tetragonal PbTiO3, 180° DW, (100) wall plane, V_O at the wall, pseudomorphic to SrTiO3, q = +2, defect coordinates (0.5, 0.5, 0) referred to the non-polar parent structure, defect coverage of one per 145 Å² of wall by r2SCAN+rVV10 (remark: not checked against measurements; uncorrected for its images' field, which can attract the wall) -> binding energy to the wall (positive if they attract) 0.326 eV, size of its energy difference between the two domains 0.001 eV